Computed values

* uncovered monoclinic ZrO$_2$ (-111), reaction Zr* + 4 CH3OH(g) → Zr vacancy holding 4 H + Zr(OCH3)4(g) at a top Zr atom (originally bonded to 6 O), in-plane supercell area: 1.33 nm2: ωB97M-V//r2SCAN+rVV10 (remark: r2SCAN+rVV10 missed its lab check on which materials etch) ΔE$_{overall}$ per atom removed -0.44 eV
* (10-14) MnCl$_2$ surface, reaction Mn* + 2 Cl* + PF3(g) → Mn vacancy + MnCl2(PF3)(g) at a top Mn atom (originally bonded to 5 Cl), in-plane supercell area: 1.58 nm2: RPBE//r2SCAN+rVV10 (remark: not checked against measurements) ΔE$_{overall}$ per atom removed 1.02 eV